Simulation summary

When ordered Hg₀.₂₅Zn₀.₇₅S [Cm] (at 1.5 GPa) is calculated with r²SCANh, the calculated bandgap is 2.28 eV.
We ran PBEsol on Sc₂Ru₃Ir [R3̄m] and found that its N(E) within ~0.4 eV of E_F is 0.967 states/eV per atom.
We ran MS1 on Zr₃HfCN₃ [P4mm] and found that its ΔE_f is -1.58 eV per atom.
We ran r²SCAN on ordered Mg₀.₇₅Zn₀.₂₅O [P4/nmm] and found that its direction-averaged lattice contribution to the thermal conductivity at 300 K is 20.30 W/mK, its lattice thermal conductivity κ_⊥ (normal to c) at 300 K is 22.30 W/mK, its phonon thermal conductivity along the c-axis at 300 K is 16.30 W/mK and its average lattice thermal conductivity of the isotopically pure crystal at 300 K is 21.06 W/mK.
When AlSH [P6̄m2] is calculated with TM, the ΔE_f is -0.22 eV per atom.
We ran HISS on HgSnSe [P3m1] and found that its stiffness matrix element C33 is 18.14 GPa, its stiffness matrix element C44 is 7.27 GPa, its ν (Hill average) is 0.347, its longitudinal wave velocity of the polycrystalline aggregate is 2.054 km s⁻¹, its polycrystalline transverse sound velocity is 0.995 km s⁻¹ and its Debye characteristic temperature from elastic data is 108.2 K.
When ordered Al₁.₂₅Ga₀.₇₅O₃ [P1] is calculated with SCAN+rVV10, the atomic volume is 8.6 Å³/atom.
We ran PBEsol on Zr2TeSe [Imma] (remark: doubtful: it relaxed to a cell whose proportions differ from the given one's by over 8%) and found that its N(E) within ~0.4 eV of E_F is 0.583 states/eV per atom, its maximum zone-centre vibrational frequency of the computational cell is 224.0 1/cm and its E_mix (ref. ZrSe and ZrTe, both P4/nmm) is 28.82 meV/atom.
We ran r²SCAN on In₂Al₅As₆Sb [R3m] (-2.25% biaxial strain in the (0001) plane) and found that its atomic volume is 24.4 Å³/atom.
We ran PBEsol on RbCuTe [P63/mmc] and found that its ΔE_f is -0.54 eV per atom.
When FeAl [Imma] (+1% biaxial strain in the (001) plane) is calculated with HSE06 (remark: doubtful: it relaxed to a cell whose proportions differ from the given one's by over 8%), the net spin moment is 1.27 Bohr magnetons per atom.
When Hf₂SiN₄ [P3̄m1] (on the lattice of Hf2CN4) is calculated with TPSS, the N(E) within ~0.2 eV of E_F is 0.115 states/eV per atom.
When Sr₂GeS₄ [P2₁/m] is calculated with rev-vdW-DF2, the calculated E_g (direct) is 2.382 eV.
We ran LDA on AlBN₂ [P4̄m2] (+1% biaxial strain in the (001) plane) and found that its ΔE vs. the undeformed cell is 2.480 meV/atom and its direction-averaged in-plane stress σ_ip (positive for tension) is 5.116 GPa.
When ordered Ti₀.₅Zr₀.₅SnSb [P4mm] is calculated with HSE06, the atomic volume is 22.6 Å³/atom.
We ran PET-MAD-S 1.6 (machine-learned potential) on YBi₃O₄Se₂ [Amm2] (+0.5% biaxial strain in the (001) plane) and found that its ΔE vs. the undeformed cell is 0.597 meV/atom and its direction-averaged in-plane stress σ_ip (positive for tension) is 1.032 GPa.
When LaAgCuAl₃ [P6̄m2] is calculated with PET-MAD-S 1.6 (machine-learned potential) (remark: without LO-TO splitting), the top zone-centre optical mode is 360 1/cm.
We ran BEEF-vdW on ordered Cs₀.₅Rb₁.₅PtH₂ [Amm2] and found that its calculated bandgap is 1.25 eV.
When PtB (platinum monoboride) [I4₁/amd] is calculated with HSE06, the N(E) within ~0.2 eV of E_F is 0.276 states/eV per atom.
When Ta₆PdSb [Pm3̄] is calculated with WC, the N(E) within ~0.2 eV of E_F is 1.444 states/eV per atom.
We ran revPBE0 on KTlLi3I5 [Cm] and found that its calculated bandgap is 5.23 eV.
When InGaZnO4 [R3m] (+1.5% uniaxial strain along [1-100], other dimensions held) is calculated with HSE06, the calculated bandgap is 2.92 eV. Experiment gives unstrained InGaZnO4 (R-3m) a band gap of 3.5 eV (single crystal).
We ran r²SCAN on TiTa3Si2 [Fmm2] and found that its lattice parameter a is 5.014 angstrom, its b-axis length is 8.731 angstrom, its lattice constant c is 8.681 angstrom, its density is 11.30 g/cc, its mean distance to the closest neighbouring atom is 2.586 angstrom and its shortest Ti nearest-neighbour distance is 2.621 angstrom.
When alpha-AuO₂F₆ (at 2 GPa) is calculated with HSE06+D3(BJ), the calculated bandgap is 2.16 eV.